W diffusion via vacancies in ZrN [Fm-3m] (occupying the Zr lattice site, associated with a missing Zr atom) was studied in RPBE on r2SCAN geometries (remark: not checked against measurements), where its binding energy of the solute–vacancy pair (positive values mean binding) equals 0.22 eV.
Pt diffusion via vacancies in TiAl3 [I4/mmm] (occupying the Al lattice site, associated with a missing Al atom) was studied in optB86b-vdW on r2SCAN geometries (remark: not checked against measurements; the host rearranges differently round the pair and the lone vacancy), where its binding energy of the solute–vacancy pair (positive values mean binding) equals 0.46 eV.
Na migration by the vacancy mechanism in NiAl [Pm-3m] (on Al's site, paired with a vacancy of Al) was studied in RPBE on r2SCAN geometries (remark: not checked against measurements), where its binding energy of the solute–vacancy pair (positive values mean binding) equals 0.25 eV.
Within optB86b-vdW on r2SCAN geometries, Ag migration by the vacancy mechanism in Al3Sc [Pm-3m] (on Al's site, paired with a vacancy of Al) (remark: not checked against measurements) is found to have a binding energy of the solute–vacancy pair (positive values mean binding) of -0.09 eV.